Calculated properties

Formula & Symmetry & System & Theory & Calculated energy gap [eV] & experiment \\
\hline
BaSr(10-10) surface & P-3m1, trigonal & 7.4 Å thick film & HSE06 hybrid DFT & 0.00 & - \\
InTeS(001) surface & Cmcm, orthorhombic & 14.2 Å thick film & HSE12s+SOC & 0.00 & - \\
Ga3Al2N2P3 & I-4m2 & - & HSE06 hybrid DFT & 0.81 & - \\
Sr$_4$RhAu & P4/mmm, tetragonal & - & r2SCAN-L & 0.00 & - \\
AgGa2AsSe2 & I-4m2 & (100) surface, 4.0 Å film & HSE12 & 1.23 & - \\
Pb$_2$MgGeSe$_4$ & Pmm2, orthorhombic & - & r2SCAN meta-GGA & 0.51 & - \\
B2 CoAl & Pm-3m, cubic & - & HSE06 hybrid DFT & 0.00 & band gap = 0 eV (metallic, no gap) \\
V$_7$W$_2$Mo$_2$(100) surface & C2/m, monoclinic & 5.4 Å thick film & HSE06 hybrid DFT & 0.00 & - \\
CsCaSbCl$_6$(11-20) surface & P312, trigonal & 3.5 Å thick film & optPBE-vdW & 2.61 & - \\
MgHfZn(100) surface & P4/nmm, tetragonal & 8.0 Å thick film & HSEsol+SOC & 0.00 & - \\
CdZnS$_2$(110) surface & Pmc2$_1$, orthorhombic & 10.2 Å thick film & HISS & 3.28 & - \\
Ca$_2$LaZn$_2$Ga$_2$(11-20) surface & R-3m, rhombohedral & 8.8 Å thick film & r2SCAN meta-GGA & 0.00 & - \\
BaSrO$_2$ & P-6m2, hexagonal & - & AM05 & 2.71 & - \\
Sn$_3$GeS$_4$Se$_4$ & Pm, monoclinic & freestanding sheet, 2-layer & r2SCAN+rVV10 & 0.81 & - \\
α-HfSb$_2$(010) surface & - & 3.7 Å thick film & HSE06 hybrid DFT & 0.00 & - \\
Pd2Au2Ag3 & C2/m & - & GGA-PBEsol & 0.00 & - \\
Cs$_2$KRhCl$_6$(110) surface & Fm-3m, cubic & 7.4 Å thick film & HSE06 hybrid DFT & 3.38 & - \\
Sn$_3$O$_4$(100) surface & Pbam, orthorhombic & 14.6 Å thick film & HSE06 hybrid DFT & 1.57 & Sn3O4 (phase not stated): optical gap = 2.62 eV (hydrothermally grown microspheres) \\
NiFe & - & film with its surfaces parallel to the (110) planes, around 10 Å thick, {110} surface in the parent cubic setting, substitutional Co on the outermost Fe sites & HSE12s & 0.00 & - \\
Sr$_8$N$_4$O(001) surface & F-43m, cubic & 5.4 Å thick film & GGA-PBEsol & 0.00 & - \\
Zn$_4$InGaMg$_2$ & P-1, triclinic & - & N12 & 0.00 & - \\
Pd$_8$Ga$_2$Ge(010) surface & Immm, orthorhombic & 10.5 Å thick film & GGA-PBEsol & 0.00 & - \\
InZnVF$_6$(11-20) surface & P312, trigonal & 10.7 Å thick film & HSE06 hybrid DFT & 3.20 & - \\
BaZn2Bi2 & P-3m1 & (10-11) surface, 7.2 Å film & HSE06 hybrid DFT & 0.59 & - \\
LaNi$_4$Ge$_2$ & I4/mcm, tetragonal & - & HSE06 hybrid DFT & 0.00 & - \\
KNaLi$_4$Ag$_2$I$_8$ & Cm, monoclinic & - & HSE06 hybrid DFT & 3.99 & - \\
ScSiGeTaO$_8$ & I-4m2, tetragonal & - & mBJ & 5.25 & - \\
Sc$_3$IrGa$_2$Al$_3$ & P-62m, hexagonal & - & MGGAC & 0.00 & - \\
IrRh$_2$NiAl$_4$(10-10) surface & R-3m, rhombohedral & 3.6 Å thick film & HSE06 hybrid DFT & 0.00 & - \\
InSbO3 & R-3 & sheet, 2 layers & HSE06+D3(BJ) & 4.33 & - \\
CaSiN$_2$(110) surface & I-42d, tetragonal & 9.2 Å thick film & HSE06 hybrid DFT & 3.80 & bulk CaSiN2 (orthorhombic, Pbca): optical gap = 4.16 eV (powder, diffuse reflection spectrum) \\
Al$_2$B$_3$P$_4$As(11-20) surface & R3m, rhombohedral & 6.9 Å thick film & r2SCAN+D4 & 1.03 & - \\